Computed values

r²SCAN+rVV10 gives the reaction Si-H* + PCl3 → Si-Cl* + PHCl2 on Si(110), with one H on each top Si atom (1.25 nm² cell) (remark: this method missed its lab check on barriers) an activation barrier (from the adsorbed state) of 1.91 eV and a transition-state energy (relative to the separated reactants) of 1.61 eV. RPBE//r²SCAN+rVV10 predicts that the etch step (*O)SiF3 + PF5(g) → *OPF4 + SiF4(g) (PF5 breaking the last Si-O back bond; once the site has reacted with 2 HF) on amorphous SiO₂ surface bearing 4.1 OH per square nanometer (initial coordination shell of the reacting Si: 3 F at 1.56, 1.57 and 1.57 Å plus 1 O at 1.60 Å, scissile bond 1.60 Å, supercell area 1.45 nm²) (remark: r2SCAN+rVV10 missed its lab check on barriers; one patch of a glass that a learned potential made; one site of one small amorphous model; the surface is metastable, as it has a lower form) has an activation barrier (from the adsorbed state) of 1.73 eV, a transition-state energy (relative to the separated reactants) of 2.13 eV, a reverse barrier (from the adsorbed products) of 1.47 eV and an overall barrier (largest rise from any state to a later one, desorption included) of 2.13 eV.